First-principles data

SevenNet-0 (machine-learned potential) run on N2 Nb1 V1 in P6̄, no. 174, neutral vanadium vacancy (site 3 of 3), 36-atom cell, from the pure elements finished: E_form = 3.05 eV
DFT-PBEsol run on Ge1 N4 Si2 in Cc, no. 9, neutral germanium vacancy, 28-atom cell, from the pure elements finished: E_form = 8.59 eV
DFT (LDA) run on Zr2SeTe3 in P3m1, neutral Te vacancy (site 3 of 3), 24-atom cell, from the pure elements (remark: doubtful: it includes the strain energy of another functional's geometry) finished: E_form = 1.23 eV
DFT-PBEsol run on In1 N1 in F4̄3m, no. 216, neutral nitrogen vacancy, 32-atom cell, N-rich (remark: doubtful) finished: E_form = 1.46 eV